Computed values

ordered Ge0.75Sn0.25 [C2/m] by GGA-PBEsol → density 5.439 g/cm³, mean distance to the nearest neighbour 2.509 Å, lattice constant a 15.46 Å, lattice constant b 4.158 Å, lattice constant c 7.204 Å, β of the conventional cell 117.4 °